First-principles data

r2SCAN predicts that the (100) surface of Pb5Se4Te (C2/m) (12.6 Å film) has an electron affinity of 3.84 eV.